Simulation summary

Within HSE, Al4GaN2As3 in I-4m2, tetragonal (at p = 3 GPa) is found to have a calculated Eg of 0.00 eV.